Calculated properties

Within r2SCAN, Ba<sub>3</sub>AuIn (Pnma) (slab: large) (remark: +1.87 eV on another face) is found to have an E<sub>ads</sub>(H) − E<sub>ads</sub>(O) (r2SCAN) of 2.16 eV.